First-principles data

hybrid DFT (HSE06) predicts that Au2InSnSb2 (R3m) has a V/N of 25 Å³/atom.